Calculated properties

Calculations on a (110)-oriented tetragonal CdSn4Se5 surface (I4/m, No. 87) (thickness t = 13.2 Å) with TM yield an ionization energy of 4.3 eV.
Calculations on the Ga_{i}^{×} defect in rhombohedral Ga6AlAs6Sb (R3m, No. 160) (42-atom cell, chemical potentials of the pure elements) with DFT-PBEsol yield a defect formation enthalpy ΔHf of 2.0 eV.
Calculations on tetragonal MgAgCu2 (I4/mmm, No. 139) with DFT-PBEsol (remark: without LO-TO splitting) yield a highest phonon wavenumber at q = 0 (without LO–TO splitting) of 285 1/cm.
With N12, we obtain for orthorhombic Ca2Pt2Sn (Immm, No. 71) a mean density of states in a window of roughly ±0.2 eV centred on EF of 0.525 states/eV per atom.
With DFT-r2SCAN, we obtain for a (100)-oriented orthorhombic Ru2PtGa3 surface (Cmmm, No. 65) (thickness t = 8.4 Å) a WF of 4.8 eV.
With r2SCAN+SOC, we obtain for a (101)-oriented tetragonal PtCuGa4 surface (P4/mmm, No. 123) (thickness t = 10.1 Å) a mean density of states in a window of roughly ±0.2 eV centred on EF of 0.371 states/eV per atom.
With DFT-r2SCAN, we obtain for the Pb_{Ag} defect (site 2 of 2) in tetragonal MgAg2SnTe4 (I-4, No. 82) (1-in-8 replacement) a length of lattice vector a of 6.636 Å, a c-axis lattice parameter of 12.64 Å, an average distance from the dopant site to its 4 nearest neighbors of 3.121 Å and a lattice volume change on a per-atom basis of 3.211 %.
Calculations on Si substituting for O (next to 2 Mo and 1 Zn) in Zn2Mo3O8 (P63mc) (1 in 16) with DFT-PBEsol yield a mean density of states in a window of roughly ±0.4 eV centred on EF of 0.201 states/eV per atom.
With r2SCAN+rVV10, we obtain for Cd substituting for Ga in Sc2Ni4GaGe3 (P-4m2) (1 in 4) a substitution energy of 1.5 eV.
With DFT-PBEsol, we obtain for the Ge_{As}^{×} defect in monoclinic Fr2GeAs2 (C2/c, No. 15) (30-atom cell, chemical potentials of the pure elements) a defect formation enthalpy ΔHf of 1.1 eV.
Calculations on TiTaNb6 (Amm2) with r2SCAN+SOC yield a mean density of states in a window of roughly ±0.4 eV centred on EF of 1.373 states/eV per atom.
With DFT-PBEsol, we obtain for a (100)-oriented tetragonal CsKS surface (P4/nmm, No. 129) (thickness t = 7.6 Å) an ionization energy of 2.9 eV.
Calculations on a neutral Se-on-Po antisite in Ba3Se2Po (P-3m1) (24-atom cell) with DFT-HSE06 yield a calculated largest gap near EF of 2.291 eV and a calculated energy of the lowest unoccupied state relative to the highest occupied state of 2.291 eV.
Calculations on a sheet of 14H-PbI2 (P3m1) (1 layer) with DFT-HSE06 yield an EA of 3.6 eV.
With r2SCAN-L, we obtain for trigonal IrGe4 (P3_121, No. 152) a mean density of states in a window of roughly ±0.4 eV centred on EF of 0.233 states/eV per atom.
Calculations on a (100) surface slab of Au8Ag3 (~13 Å thick ({510} of the parent cubic lattice), outermost Au replaced by Pt) with WC yield a calculated electronic band gap of 0.0 eV.
Calculations on the (010) surface of TiMo (Pmmn) (11.0 Å film) with DFT-PBEsol yield a mean density of states in a window of roughly ±0.2 eV centred on EF of 1.253 states/eV per atom.
With DFT (LDA), we obtain for Cl substituting for S (site 2 of 4) in SnBi4S7 (P-3m1) (1 in 21) (remark: doubtful: it includes the strain energy of another functional's geometry) a substitution energy of -0.4 eV.
Calculations on the Zn_{Al} defect in hexagonal AlB2N3 (P6_3mc, No. 186) (with 12.5% zinc) with MS0 (remark: doubtful) yield a net spin magnetic moment per cell of 1 μB and a max. atomic spin moment ms of 0.225 μB.
Calculations on a (001)-oriented monoclinic Zr2NiCu surface (P2_1/m, No. 11) (thickness t = 11.9 Å) with DFT (LDA) yield a mean density of states in a window of roughly ±0.2 eV centred on EF of 1.047 states/eV per atom.
Calculations on orthorhombic CaAg2Ga (Pnma, No. 62) with DFT-HSE06 yield a calculated electronic band gap of 0.0 eV.
With rigid-ion Morse (force field), we obtain for SnSi3O8 (P-4m2) a maximum zone-centre phonon frequency ω_max of the modelled cell of 1081 1/cm.
Calculations on triclinic Nb10LiGa7 (P1, No. 1) (middle pair) with MACE-MPA-0 (machine-learned potential) (remark: doubtful: the cells may differ in a second way, such as a distortion that only some of them made, so their differences needn't come from the stated change) yield a pair association energy (negative favors association) of 0.065 eV.
With DFT-r2SCAN, we obtain for monoclinic RbAgAu2Se2 (C2/m, No. 12) a CBM effective mass of 0.36 mₑ.